First-principles data

Si–N bond cleavage in Si(NHSiH3)F2-NHSiH3 (a silicon nitride cluster model) by HF2⁻ with NH4⁺ in aqueous solution, 3 further explicit waters, etchant at 1 mol/L, its parts already together, associative path by LC-ωPBE-D3(BJ)/SMD//B3LYP-D4 (remark: this method missed its lab check; the change with temperature is unreliable; ωB97M-V's Si-N barriers are far below those from measured etch rates) → log10 k (Eyring, per bond, k in s⁻¹, 80 °C, 1 M preassociated etchant) 5.8
wurtzite GaN (space group P63mc), Al on Ga's site next to F on N's site, charge 0, atom: Al with 1 F at 1.75 Å and 3 N at 1.85 to 1.86 Å, part of the defect by r2SCAN ΔSCF (remark: such values missed their lab check, which had only other elements) → Al 2p core-level binding energy shift relative to substitutional Al on the Ga site in charge state 0 0.58 eV, Al 2p initial-state CLS vs. Al_Ga (q = 0) 0.47 eV, final-state contribution to the Al 2p core-level shift relative to Al on the Ga site in charge state 0 0.11 eV
bare diamond(100), with symmetric dimers (2×1), C atom (bonded to O and 2 C, and to C of the surface; one of 2 alike) of intact adsorbed acetylacetone (enol), coverage 0.99 per nm² by PBEsol ΔSCF on r2SCAN+rVV10 geometries (remark: at best metastable, as a reacted form is lower) → C 1s BE (vs. E_vac of the adsorbate-free surface, one-point calibration to experiment) 291.89 eV, ΔEB(C 1s) relative to the substrate line 0.83 eV
F⁻-induced Si–Ge bond scission in the SiGe model cluster SiH2(OH)-GeH3 in water, 3 further explicit waters, etchant at 1 mol/L, associative path by DLPNO-CCSD(T)/CBS//B3LYP-D4 plus ωB97M-V/SMD solvation (remark: this method missed its lab check; rough, as its top isn't a saddle; ωB97M-V's barriers for Ge and SiGe are far above those from measured etch rates) → activation free energy at 25 °C (largest rise from the reactants or any earlier minimum) 35.4 kJ mol⁻¹, base-10 logarithm of the per-bond Eyring rate in s⁻¹ at 25 °C and an etchant concentration of 1 mol L⁻¹ 6.6
rutile (TiO2), Co_Ti defect, net spin 1 μB at charge 0 and 2 μB at charge -1, in a metastable form at charge -1 by HSE06 (remark: the same atoms are lower as another defect; depends on the cell's size) → (1-/0) charge transition level above the VBM 0.70 eV, (1-/0) charge transition level below the CBM 2.72 eV
zinc-blende ZnS(110) at 1 ML H2S (one per top Zn), a third of it split into SH and H, C atom (in C2H6In; bonded to 3 H and In; one of 2 alike) of the adsorbed product of the step S-H* + InMe3 → S-InMe2* + CH4, coverage 0.82 per nm² by r2SCAN ΔSCF on r2SCAN+rVV10 geometries (remark: its lab check passed, but had no case like this; the surface is metastable, as it has a lower form; the product may have lower forms) → C 1s BE (vs. E_vac of the adsorbate-free surface, one-point calibration to experiment) 288.51 eV
amorphous SiO2 with a surface OH density of 4.1 nm⁻², band of the Si-O stretch of OH bonded to Si (mixed with the motion of the slab's own bonds; the 2nd highest in wavenumber of 3 such; 2 modes per cell) at the reacting site after the step O-H* + HfCl4 → O-HfCl3* + HCl, 1.5 nm² cell by rev-vdW-DF2 (remark: not checked against measurements; one small patch, and a learned potential made the glass; the product may have lower forms) → IR intensity per cell with the field normal to the surface 42 km/mol
fluorinated (110) surface of rutile SnO2 with 4.7 terminal and 4.7 bridging F atoms per nm², Cl atom (in Cl2MoO2; bonded to Mo; one of 2 alike) of reacted MoO2Cl2 (turned into Cl2FMoO2 (with F from the slab, on F and Sn)), coverage 0.78 per nm² by HSE06 ΔSCF on r2SCAN+rVV10 geometries (remark: not checked against measurements; other products may be lower) → EB(Cl 2p3/2) − EB(Cl 2p3/2, Cl bonded to Mo in MoO2Cl2 gas) -1.87 eV